First-principles data

the reaction SiH3OC(CH3)(CHC(CH3)(O))* → acac* + SiH3* on Ir(100), acac: acetylacetonate by RPBE//rev-vdW-DF2 (remark: the path may rise further; it probably has a faster way to split; only an estimate, as no saddle converged; a reactant or product has no intact minimum; further bonds break past the saddle) -> Ea,app (from the gas-phase reactant) 0.21 eV
reaction Mo((CH3)3CN)2Cl2* → Mo(CH3C(CH2)(CH3)N)((CH3)3CN)Cl2* + H* on Mo(110) precovered with 9.1 CO per nm², lateral cell area: 1.75 nm² by r2SCAN+rVV10//rev-vdW-DF2 (remark: the same calculation in rev-vdW-DF2 missed its lab check on clean surfaces' barriers; the surface itself rearranges; the layer rearranges into a higher form than its reference, and a lower one may exist; any barrier to entering the layer is left out) -> Ea,app (from the gas-phase reactant) -2.19 eV
reaction Ru(CH2CHCHCH2)(PhEt)* → Ru(CH2CHCHCH2)* + PhEt* on Ru(0001) precovered with 0.6 PhEt per nm², 1.59 nm² cell, PhEt: ethylbenzene by rev-vdW-DF2 (remark: this method missed its lab check on clean surfaces' barriers; the top lies below the separated reactants or products) -> Ea,app (from the gas-phase reactant) -3.18 eV
reaction Al(CH3CH(CH2)CH3)3* → Al(CH3CH(CH2)CH3)2* + CH3CH(CH2)CH3* on Al-terminated RuAl(100) precovered with 1.2 dmbd per nm², 1.61 nm² cell, dmbd: 2,3-dimethylbutadiene by rev-vdW-DF2 (remark: this method missed its lab check on clean surfaces' barriers; any barrier to entering the layer is left out) -> Ea,app (from the gas-phase reactant) 0.03 eV
SiH2Cl2* → SiH2Cl* + Cl* on Ta-precovered, Si-terminated TaSi2(10-12) (17.7 Ta/nm²), lateral cell area: 1.53 nm² by rev-vdW-DF2 (remark: this method missed its lab check on clean surfaces' barriers; the layer has a lower arrangement that the search missed; the surface itself rearranges; further bonds break past the saddle) -> Ea,app (from the gas-phase reactant) -3.50 eV
the reaction SiH2I2* → SiH2I* + I* on Si-terminated tetragonal MoSi2(112) precovered with 6.5 Br per nm², 1.24 nm² cell by optB88-vdW//rev-vdW-DF2 (remark: the same calculation in rev-vdW-DF2 missed its lab check on clean surfaces' barriers; the layer has a lower arrangement that the search missed; the barrier may be too high, as the path starts above the reactants' lowest state; the surface itself rearranges; the layer rearranges into a higher form than its reference, and a lower one may exist) -> Ea,app (from the gas-phase reactant) 1.60 eV
reaction Co(acac)2* → Co(acac)* + acac* on Al/Co-terminated CoAl(110), acac: acetylacetonate by rev-vdW-DF2 (remark: this method missed its lab check) -> Ea,app (from the gas-phase reactant) -1.81 eV
reaction Rh(Me-amd)(CO)2* → Rh(Me-amd)(CO)* + CO* on Rh(111) precovered with 5.1 C2H5 per nm², 1.57 nm² cell, Me-amd: N,N'-dimethylacetamidinate by rev-vdW-DF2 (remark: this method missed its lab check on clean surfaces' barriers; any barrier to entering the layer is left out) -> Ea,app (from the gas-phase reactant) -1.50 eV
reaction C2H6* → 2 CH3* on Al/Cu-terminated θ-CuAl2(101) by RPBE//rev-vdW-DF2 -> Ea,app (from the gas-phase reactant) 2.56 eV
reaction AlH3(N(CH3)3)* → AlH2(N(CH3)3)* + H* on Al-terminated Al3Ta(110) precovered with 8.6 CH3O per nm², lateral cell area: 1.4 nm² by optB88-vdW//rev-vdW-DF2 (remark: the same calculation in rev-vdW-DF2 missed its lab check on clean surfaces' barriers; the layer has a lower arrangement that the search missed; the surface itself rearranges; the layer rearranges into a higher form than its reference, and a lower one may exist; any barrier to entering the layer is left out; only an estimate, as no saddle converged) -> Ea,app (from the gas-phase reactant) -0.07 eV
surface reaction RhCl3* → RhCl2* + Cl* on RhAl (110), Al/Rh-terminated, carrying 5.9 Cl per nm² beforehand, lateral cell area: 1.01 nm² by optB88-vdW//rev-vdW-DF2 (remark: the same calculation in rev-vdW-DF2 missed its lab check on clean surfaces' barriers; the saddle has no imaginary mode on a rigid slab; any barrier to entering the layer is left out) -> Ea,app (from the gas-phase reactant) -3.11 eV
reaction Si2Cl6* → 2 SiCl3* on Si-terminated IrSi(011) (axes b < a < c) precovered with 7.6 Si per nm², lateral cell area: 1.57 nm² by RPBE//rev-vdW-DF2 (remark: only an estimate, as no saddle converged) -> Ea,app (from the gas-phase reactant) 1.86 eV
SiH3N(CH3)2* → SiH2N(CH3)2* + H* on the Si-terminated NbSi2(10-12) surface with 3.9 CH3O/nm² preadsorbed, lateral cell area: 1.53 nm² by RPBE//rev-vdW-DF2 (remark: the layer rearranges into a higher form than its reference, and a lower one may exist; the top lies below the separated reactants or products) -> Ea,app (from the gas-phase reactant) -0.02 eV, change in transition-state energy from the clean surface, with both energies relative to the gas 0.46 eV
SiH3N(CH3)2* ⟶ N(CH3)2* + SiH3* on Co/Si-terminated CoSi(100) with a Cp areal density of 1.9 per nm², lateral cell area: 1.56 nm² by RPBE//rev-vdW-DF2 -> Ea,app (from the gas-phase reactant) 0.63 eV
the reaction Co(iPr-amd)2* → Co(iPr-amd)* + iPr-amd* on Si-terminated CoSi2(111) precovered with 6.1 Co per nm², 1.49 nm² cell, iPr-amd: N,N'-diisopropylacetamidinate by RPBE//rev-vdW-DF2 (remark: DFT didn't follow the whole path; may be bound too weakly, as this method favours another spin) -> Ea,app (from the gas-phase reactant) 0.42 eV
reaction Ni(iPr-dad)2* → Ni(iPr-dad)* + iPr-dad* on Al/Ni-terminated NiAl(110) precovered with 0.6 iPr-dad per nm², 1.64 nm² cell, iPr-dad: 1,4-diisopropyl-1,4-diazabutadiene by rev-vdW-DF2 (remark: this method missed its lab check on clean surfaces' barriers; the path may rise further; any barrier to entering the layer is left out; only an estimate, as no saddle converged) -> Ea,app (from the gas-phase reactant) -0.01 eV